Calculated properties

HSE06-D3(BJ)//r2SCAN+rVV10 gives the reaction O-InMe(dmp)* + NH3 → O-In(NH2)(dmp)* + CH4 (co-reactant's ligand exchange; following O-H* + InMe2(dmp) → O-InMe(dmp)* + CH4; the grafted In is bonded to one O of the surface; dmp = 3-dimethylaminopropyl) on α-cristobalite SiO<sub>2</sub>(101) surface with 4.9 single silanol groups/nm² (simulation cell of area 1.63 nm²) a calculated thin-slab band gap including surface states before the reaction of 5.44 eV, an E<sub>HOMO</sub> − E<sub>vac</sub> of the slab before the reaction step of -6.30 eV and a slab LUMO energy relative to vacuum before the reaction step of -0.86 eV.
HSE06-D3(BJ)//r2SCAN+rVV10 predicts that the etch step H2O2(g) → H2O (near the surface, with no covalent bond to it) + O (on the site's own Si and its neighbour Si), with the surface's Si-Si (the named bond) parted (the first reaction of H2O2 near the Si-Si chain bond of (*Si)(*SiH)2Si(OH)) on Si(110) with a monolayer of H (one on each outermost Si atom) (in-plane cell area of 1.25 nm²) (remark: a structure isn't fully relaxed; its k-points omit Γ, so the gap may be too wide) has a calculated transition-state bandgap of the thin slab with surface states of 1.33 eV.